tetragonal Mn4Fe4Co (I4/mmm) by PBEsol => density of states within about 0.4 eV of the Fermi energy 1.244 states/eV per atom, spin polarisation of the electronic states near the Fermi level 25.95 %, maximum site-projected spin moment 2.011 Bohr magnetons
monoclinic Sc5GeTe5(100) slab (C2/m), 18.1 Å slab by HSE06 => vacuum work function 3.85 eV
tetragonal Ti2FeRh5B2 (P4/mbm), V_B[0] defect, supercell size: 40 atoms by r²SCAN+rVV10 => density of states within about 0.4 eV of the Fermi energy 0.605 states/eV per atom, maximum site-projected spin moment 3.475 Bohr magnetons
monoclinic RuSbAs(010) slab (P21/c), 6.4 Å slab by PBEsol => surface energy γ 1.35 J/m^2
rhombohedral Nb2Mo2O11 (R-3m), vanadium atom occupying a molybdenum lattice site, 1/4 substitution by optB88-vdW => calculated maximum gap around the Fermi energy 1.977 eV, calculated E_gap (HOMO-LUMO) 0.000 eV
monoclinic Mg3MoN4(110) slab (C2/m), 11.2 Å slab by r²SCAN+D3(BJ) => electron affinity χ 2.52 eV
WMoS3Te (Pm), sheet, 2 layers by rev-vdW-DF2 => cleavage energy 0.37 J/m^2
tetragonal Rb2CoF4(001) slab (I4/mmm), 20.5 Å slab by r2SCAN => surface energy γ 0.16 J/m^2
monoclinic Nb2In (P21/m) by HSEsol (remark: doubtful: the average over energy may be far from the value at the Fermi level itself, and can even change the other way) => density of states within about 0.4 eV of the Fermi energy 0.482 states/eV per atom
orthorhombic Cd6S5Se (Pmmm), As_S defect (site 3 of 3), 1/20 substitution by PBEsol => density of states within about 0.4 eV of the Fermi energy 0.253 states/eV per atom
tetragonal Pd5AgP (P4/mmm), In_Ag defect, 1/4 substitution by BEEF-vdW (remark: doubtful: it includes the strain energy of another functional's geometry) => substitutional energy -1.74 eV
trigonal VCo2NiSi5 (P3m1), In_Si defect (site 1 of 5), 1/20 substitution by HSE06 => substitutional energy 1.74 eV
orthorhombic Ba2AuIn4Ge3 (C222), Bi_Ge defect (4-fold site), 1/9 substitution by r²SCAN+SOC => density of states within about 0.4 eV of the Fermi energy 0.362 states/eV per atom
TiPdZnAl (F-43m), (110) surface, 10.9 Å film by PBEsol => vacuum work function 4.52 eV
orthorhombic Zr2PdSi2(100) slab (Immm), 7.6 Å slab by HSE06 => calculated band gap 0.00 eV
cubic LaInF6 (Fm-3m), H_i[0] defect, supercell size: 32 atoms by PBEsol+SOC => net μ_spin per cell 1 Bohr magnetons, maximum absolute m_orb over all atomic sites 0.000 Bohr magnetons
hexagonal Zr4AuGaN2 (P-6m2), Ga_Zr[0] defect (site 1 of 2), 32-atom simulation cell, with respect to the elemental phases by SG4 (remark: doubtful: it includes the strain energy of another functional's geometry) => formation energy E_f 3.16 eV
orthorhombic RhIn5 (Pmma), Tl_In defect (site 2 of 4), 1/20 substitution by PBEsol => substitutional energy 0.11 eV
Ta3NbMn2, (110) film, approximately 9 Å thick, {110} in cubic notation by PBEsol => density of states within about 0.2 eV of the Fermi energy 1.070 states/eV per atom
WMo3S2Te6 (Cm), neutral Te vacancy (site 1 of 6), 24-atom cell, from the pure elements by r²SCAN+rVV10 => formation energy E_f 2.50 eV
BaAuCu (P-6m2), Ni substituting for Au, 1 in 8 by r2SCAN => lattice constant a 4.512 angstrom, lattice parameter c 4.436 angstrom, average bond length at the dopant site (3 nearest neighbors) 2.431 angstrom, lattice volume change on a per-atom basis -1.728 %
Sn3GeS4Se4, sheet by PBEsol => E_vac − E_VBM 5.90 eV
orthorhombic Cd3Zn5Se8 (Pmm2), Cd_Zn[0] defect (site 1 of 5), 32-atom simulation cell, with respect to the elemental phases by HSE06 (remark: doubtful: it includes the strain energy of another functional's geometry) => formation energy E_f 0.31 eV
tetragonal ScTiNi4Al2 (P4/mmm) by r2SCAN => density of states within about 0.4 eV of the Fermi energy 0.647 states/eV per atom
tetragonal Na3TaS4 (I-42m), Mg_Na defect (site 1 of 2), 1/15 substitution by PBEsol (remark: doubtful: the moment doesn't fit the electron count, so bands are partly filled on this k-mesh) => net μ_spin per cell 0.502 Bohr magnetons, maximum site-projected spin moment 0.059 Bohr magnetons
Y3CBi (P63/mmc) by PBEsol => atomic volume 23.4 A^3/atom
1T-PtSe2, Ag_Pt defect, 1/9 substitution by rev-vdW-DF2 => substitutional energy 1.26 eV
trigonal CdZn2STe2 (P3m1), V_Zn[0] defect (next to 4 Te), supercell size: 24 atoms by r2SCAN => average displacement of first-nearest-neighbor atoms away from the defect site -0.134 angstrom, largest displacement magnitude among host-lattice atoms 0.214 angstrom
RuRh2Co (R-3m) by MACE-MPA-0 (machine-learned potential) => elastic stiffness constant C44 126.5 GPa, isotropic Poisson ratio (VRH) 0.273, longitudinal sound velocity vl (polycrystalline) 6.430 km/s, polycrystalline shear wave velocity 3.592 km/s, Debye temperature from elastic constants 499.7 K
hexagonal Ti4GaC2As (P-6m2) by r2SCAN => density of states within about 0.2 eV of the Fermi energy 0.535 states/eV per atom
MnAl4 (I4/m), (110) surface, 13.2 Å film by WC => density of states within about 0.2 eV of the Fermi energy 0.495 states/eV per atom, spin polarisation of the electronic states near the Fermi level -1.25 %, maximum site-projected spin moment 2.014 Bohr magnetons
Co2AgCu (I4/mmm) by PBEsol => min. optical phonon freq. at Γ (imag. as negative) 136.3 cm-1